According to HISS, H interstitial near the interface of SiO₂ on the (0001) and (000-1) faces of 4H-SiC, model 3 (2.0 Å into the amorphous SiO2 from interface 2, the C face, (000-1), of 4H-SiC against SiO2, bonded to 1 C at charge +1, bonded to 1 C at charge -1) (remark: one site in one model; includes a wider rearrangement of the stack; its depth differs with its charge; the same calculation in HSE06 missed its lab check) has a transition level above valence band of 4H-SiC (+1/-1) of 1.30 eV.